Calculations on yttrium scandium telluride (YSc$_{6}$Te$_{8}$) (Fm-3m) with r2SCAN+rVV10 yield a unscreened plasma energy of free electrons of 3.73 eV, a lowest plasmon of 1.49 eV, a width of clear window above plasmon of 0.00 eV, a sunlight absorbed by an opaque piece of 60 %, a daylight through a 10 nm film of 58 % and a mean interband ε2 from 800 to 2500 nm of 4.5. Calculations on intermetallic Sc$_{6}$TcTl$_{2}$ (P-62m) with DFT (r2SCAN) yield an electrons per atom (filled shells, Tl 6p) of 2.8 and a band centre from the Fermi level (filled shells, Tl 6p) of -1.86 eV.